First-principles data

With HSE06, we obtain for a Si substitutional on B in BN (F-43m, no. 216) (charge 0, spin 1/2, about C3v symmetry, nucleus: B with 4 N at 1.54 to 1.57 Å, 2.61 Å from the atom with the most spin, mean of 6 alike) (remark: this charge is never the stable one; the cell is far too small for this state; in a test radical the isotropic part was over 25% off the all-electron value) a boron-11 hyperfine tensor eigenvalue closest to zero of -0.65 MHz, a ¹¹B principal hyperfine component A2 (intermediate in magnitude) of -0.83 MHz, a principal ¹¹B hyperfine coupling constant with the largest absolute value of 1.06 MHz and a core contribution to A_iso(¹¹B) of -0.72 MHz.